Formula  Case  Functional  Remark  ¹⁷O C_Q [MHz]
amorphous InGaZnO4 quenched at 3 K/ps  O atom (bonded to 2 In, 1 Ga and 1 Zn; 3.79 Å from the defect) at interstitial H (charge -1; as a hydroxyl; nearest metals Ga at 2.4 Å, In at 2.5 Å, In at 2.8 Å, In at 3.2 Å and Zn at 3.3 Å)  HSE06 on r²SCAN geometries  such values missed their lab check; a learned potential made the glass; it may ionize in a larger cell; metals trap two of the electrons, and in HSE06 such forms are almost never as stable as charge +1; includes a lasting rearrangement of the glass  -3.62